Simulation summary

Pd2AuTl (I4/mmm)
functional: r2SCAN meta-GGA
volume: 17.3 Å³ per atom

CuBSe2 (P-4m2), temperature: 300, carriers: holes, doping: 19
functional: r2SCAN meta-GGA
mobility of holes at 300 K by AMSET along the second-best axis: 368 cm²/(V s)
share of polar phonons in the pure crystal's scattering of holes at 300 K: 77 %
mobility with 10¹⁹ holes per cm³ at 300 K by AMSET: 131 cm²/(V s)
conductivity with 10¹⁹ holes per cm³ at 300 K by AMSET: 209 S/cm
holes' deformation potential: 3.2 eV
electronic permittivity, as AMSET was given it: 9.5